Calculated properties

## hydroxylated α-cristobalite SiO<sub>2</sub>(101) with 4.9 single silanols per nm², reaction O-SbCl2* + Se(SiMe3)2 → O-SbCl(Se(SiMe3))* + SiMe3Cl (ligand swap with a co-reactant; following O-H* + SbCl3 → O-SbCl2* + HCl; the grafted Sb is bonded to one O of the surface), surface supercell of 1.63 nm²
ωB97M-V//r2SCAN+rVV10 results
remark: not checked against measurements; a higher saddle may lie on the way
energy barrier measured from the adsorbed state: 1.28 eV
relative energy of the transition state (zero = separated reactants): 0.21 eV
barrier for the back reaction of the adsorbed products: 1.08 eV
overall energy barrier including desorption (largest rise from any state to a later one): 1.28 eV

## monoclinic HfO<sub>2</sub> in #14, pair made of a lutetium substitutional on hafnium and a titanium substitutional on hafnium, charge +1, spin 1, about C1 symmetry, nucleus: Lu with 7 O at 2.14 to 2.30 Å, part of the defect, 3.88 Å from the atom with the most spin
r2SCAN on HSE06 geometries results
remark: the isotropic part lacks core polarization
isotropic hyperfine constant a<sub>iso</sub> of lutetium-175: -11.3 MHz
anisotropic ¹⁷⁵Lu hyperfine constant b (A∥ = a + 2b): 0.23 MHz

## originally bare (1-102) face of alpha-Al<sub>2</sub>O<sub>3</sub> with 1.6 oxygen atoms removed per square nanometer and 2 Cl put in place of each, cell area 1.22 nm²
r2SCAN+rVV10 results
remark: a rebuilt layer, which a real surface needn't reach
q_Cl from Bader charge analysis, averaged over added Cl with 1 Al in the first coordination shell: -0.83 e
mean Cl-Al bond length for added Cl bonded to 1 Al: 2.147 Å

## dimerized Si<sub>0.5</sub>Ge<sub>0.5</sub>(100)-(2×1) with all dimer atoms singly capped by hydrogen, etch step (*GeH)(*Si)2Si(OH) + H2O(g) → (*GeH)(*Si)Si(OH)2 + *SiH (H2O breaking the Si-Si back bond), Si site with initial bond lengths Si–O 1.66 Å, Si–Si 2.35 and 2.36 Å, Si–Ge 2.47 Å, cleavage of the 2.36 Å bond, 1.22 nm² surface cell
HSE06-D3(BJ)//r2SCAN+rVV10 results
remark: r2SCAN+rVV10 missed its lab check on barriers; one random arrangement of the alloy
activation energy E<sub>a</sub> with respect to the adsorbed reactant state: 1.59 eV
transition state energy E<sub>TS</sub> referenced to the free reactants: 1.12 eV
reverse barrier height: 1.43 eV

## interstitial oxygen near the 4H-SiC(11-20)/SiO<sub>2</sub> interface, 0.4 Å into the amorphous SiO2 from interface 2, bonded to 1 C + 2 Si at charge 0, bonded to 2 Si at charge -2, Fermi level at the VBM of 4H-SiC, against O2 molecules
r2SCAN results
remark: one site in one model; its rebonding leaves an atom further out short of a bond; not checked against measurements
formation energy, charge state -2: 3.31 eV